Formula  Symmetry  Theory  RI (long-wavelength limit)  Electronic dielectric constant  Refractive index n (λ = 589 nm)  Optical absorption edge at 1 μm⁻¹ (direct transitions only) [eV]  Calculated blueshift of the absorption onset from the bandgap [eV]  Optical absorption edge at 10 μm⁻¹ (direct transitions only) [eV]
cubic K3SbTe4  I-43m  r²SCAN+rVV10 shifted to the HSE06 gap  2.54  6.44  3.40  1.76  0.74  2.21